Simulation summary

orthorhombic KMoO2(AsO4) (Pnma) | HSE06 | calculated least direct gap: 4.46 eV | calculated band gap with spin-orbit coupling: 4.28 eV
triclinic RbTlFeCl4 (P-1) | HSE06 | calculated least direct gap: 3.66 eV | calculated band gap with spin-orbit coupling: 3.61 eV
monoclinic Pb2Cu(AsO4)2 (C2/m) | HSE06 | calculated least direct gap: 3.96 eV | calculated band gap with spin-orbit coupling: 3.85 eV
orthorhombic CrCl2 (Pnnm) | HSE06 | calculated least direct gap: 3.63 eV
orthorhombic Li2UF5 (Pmmn) | HSE06 | calculated least direct gap: 2.81 eV
SrMg2Sb2 (P-3m1) | HSE06 | calculated least direct gap: 2.20 eV | calculated band gap with spin-orbit coupling: 1.27 eV | calculated least direct gap with spin-orbit coupling: 1.98 eV
orthorhombic RbCeAgS3 (Cmcm) | HSE06 | calculated least direct gap: 2.08 eV | calculated band gap with spin-orbit coupling: 1.77 eV | calculated least direct gap with spin-orbit coupling: 1.93 eV
tetragonal Ta2Ir2GaSb (I-42d) | HSE06 | calculated least direct gap: 1.37 eV | calculated band gap with spin-orbit coupling: 1.34 eV | calculated least direct gap with spin-orbit coupling: 1.34 eV